First-principles data

tetragonal MnCrNbO6 (manganese chromium niobium oxide) (P4_2nm) by r2SCAN+U -> magnetic moment 0.0 μB/atom
tetragonal LiCaWF8 (lithium calcium tungsten fluoride) (I-4) by r2SCAN+U -> magnetic moment 0.1 μB/atom
rhombohedral Nb3SeTe7W (R3m) by r2SCAN+rVV10 -> magnetic moment 0.1 μB/atom
BaCa4 (Immm) by r2SCAN meta-GGA -> magnetic moment 0.1 μB/atom
orthorhombic LaY6Ni3 intermetallic (Cmc2_1) by r2SCAN meta-GGA -> magnetic moment 0.0 μB/atom
triclinic SrTi11O20 (strontium titanium oxide) (P-1) by r2SCAN+U -> magnetic moment 0.0 μB/atom
monoclinic Ag3Br2F6Ir (C2/m) by r2SCAN meta-GGA -> magnetic moment 0.0 μB/atom
tetragonal CrIr4Ga3 intermetallic (P4/mmm) by r2SCAN meta-GGA -> magnetic moment 0.0 μB/atom
orthorhombic La12MgGe5 (lanthanum magnesium germanide) (Immm) by r2SCAN meta-GGA -> magnetic moment 0.1 μB/atom
orthorhombic FePt3 intermetallic (Cmmm) by r2SCAN meta-GGA -> magnetic moment 1.1 μB/atom [measured: FePt3 (disordered fcc, Fm-3m): saturation moment per atom = 1 μB (disordered by cold working, low temperature)]
orthorhombic Br4I2PuTl2 (Immm) by r2SCAN+rVV10 -> magnetic moment 0.0 μB/atom
monoclinic AgBF4I (C2/m) by r2SCAN+rVV10 -> magnetic moment 0.0 μB/atom
tetragonal Ba2SnVO6 (barium tin vanadium oxide) (I4/mmm) by r2SCAN+U -> magnetic moment 0.0 μB/atom
Co2Ni5Cu (Immm) by r2SCAN meta-GGA -> magnetic moment 0.9 μB/atom
tetragonal MnNi7Bi2As2 (manganese nickel bismuth arsenide) (I4/mmm) by r2SCAN meta-GGA -> magnetic moment 0.4 μB/atom
NbMnGe (I4/mmm) by r2SCAN meta-GGA -> magnetic moment 0.9 μB/atom
PbPuRuO6 (P-31c) by r2SCAN meta-GGA -> magnetic moment 0.0 μB/atom
hexagonal Mn4ZnSnC2 (manganese zinc tin carbide) (P-6m2) by r2SCAN meta-GGA -> magnetic moment 0.0 μB/atom
Rb2Y2NpO6 (C2/m) by r2SCAN meta-GGA -> magnetic moment 0.0 μB/atom
monoclinic Zr2Ti2Co2In5 intermetallic (P2/m) by r2SCAN meta-GGA -> magnetic moment 0.0 μB/atom
Cs2TlMnBr6 (Fm-3m) by r2SCAN+U+rVV10 -> magnetic moment 0.0 μB/atom
orthorhombic CoNiSi (cobalt nickel silicide) (Pnma) by r2SCAN meta-GGA -> magnetic moment 0.2 μB/atom
monoclinic NaCoNbSe3 (sodium cobalt niobium selenide) (P2_1/m) by r2SCAN meta-GGA -> magnetic moment 0.0 μB/atom
rhombohedral Rb3Mn2Br8 (rubidium manganese bromide) (R-3m) by r2SCAN+U+rVV10 -> magnetic moment 0.7 μB/atom